Simulation summary

With r2SCAN meta-GGA, we obtain for InMg₂ (space group Pnma) a nearest neighbours (Mg–In) of 3.05 Å.